HSE06 predicts that Ge2HfNi2 in No. 139 (remark: without LO-TO splitting) has a top zone-centre optical mode of 311 cm-1.

PET-OMat-S (machine-learned potential) gives Mn3MoRu2 in No. 123 (remark: without LO-TO splitting) a top zone-centre optical mode of 261 cm-1.

PET-OMat-S (machine-learned potential) gives Mg3BN3 in P4/mmm (remark: without LO-TO splitting) a top zone-centre optical mode of 1723 cm-1.

vdW-DF2 predicts that INU in No. 129 (remark: without LO-TO splitting) has a top zone-centre optical mode of 525 cm-1.

r2SCAN predicts that TaNiSi in F-43m (at 15 GPa) (remark: without LO-TO splitting) has a top zone-centre optical mode of 346 cm-1.

r2SCAN predicts that barium metatantalate in No. 162 (+0.8% biaxial strain in the (0001) plane) (remark: without LO-TO splitting) has a top zone-centre optical mode of 766 cm-1.

r²SCAN+D3(BJ) gives rock-salt MgSe in Fm-3m (+1.2% uniaxial strain along [001]) (remark: without LO-TO splitting) a top zone-centre optical mode of 201 cm-1.

BLYP+D3(BJ)-ATM predicts that cadmium diarsenide in No. 98 (-4.5% biaxial strain in the (110) plane) (remark: without LO-TO splitting) has a top zone-centre optical mode of 259 cm-1.